DFT results

Formula & Space group & Case & Method & Remark & Result \\
\hline
trigonal Sc₂AlN₃ & P3̄m1, #164 & +1% uniaxial strain along [11-20] & hybrid DFT (HSE06) & - & theoretical band gap 1.3 eV \\
trigonal ordered Na₀.₅Li₀.₅AuTe & P3̄m1, #164 & - & DFT (LDA) & doubtful: it includes the strain energy of another functional's geometry & formation energy -0.4 eV per atom \\
tetragonal TaAl & P4/mmm, #123 & - & vdW-DF-cx & - & volume 16 Å³ per atom \\
tetragonal ZrAl & P4/mmm, #123 & - & PET-MAD-S 1.6 (machine-learned potential) & - & lowest optical phonon at the zone centre (negative if imaginary) 257.0 cm⁻¹ \\
Ba2LaSbO6 & R-3 & +2% biaxial strain in the (0001) plane, other dimensions held & DFT (r2SCAN) & without LO-TO splitting & highest zone-center phonon 682 cm⁻¹ \\
orthorhombic Ni₅AgIn₆ & Pmmm, #47 & +4.5% shear strain between [100] and [010] & DFT-PBE & - & density of states within about 0.4 eV of the Fermi level 0.527 states/eV per atom; energy relative to the unstrained cell 4.018 meV/atom; shear stress 1.651 GPa \\
trigonal Zn₃SSeTe & P3m1, #156 & -1.5% biaxial strain in the (0001) plane & r²SCANh & - & theoretical band gap 1.4 eV \\
trigonal Ga₆P₅As & P3m1, #156 & - & GFN1-xTB (tight binding) & - & volume 23 Å³ per atom \\